When ZrVO4 [P2/c] is calculated with r²SCAN+U, the rms displacement at 298 K (O, a) is 0.069 Å, the rms displacement at 298 K (O, b) is 0.069 Å and the rms displacement at 298 K (O, c) is 0.070 Å.

We ran HSE06 on the strontium vanadium oxide Sr2V2O7 [P-1, No. 2] and found that its electronic permittivity is 3.49, its refractive index is 1.87, its birefringence is 0.138, its reflectance below the gap is 0.092 and its electronic polarisability is 17.1 Å³ per formula unit.

We ran HSE06 with spin–orbit coupling on electrons in AgZnAsO4 [I-4] and found that its Seebeck coefficient at 600 K (doping 1e+18 per cm³) is -456 μV/K, its Seebeck coefficient at 600 K (doping 1e+19 per cm³) is -262 μV/K and its Seebeck coefficient at 600 K (doping 1e+20 per cm³) is -99 μV/K.

We ran r²SCAN on the iridium silicide Ir3Si [I4/mcm, No. 140] (at a temperature of 600 K) and found that its cubic forces at classical thermal displacements percent of harmonic is 19, its four phonon percent of heat carrying phonons scattering is 27 and its tunnelling percent of conductivity is 11.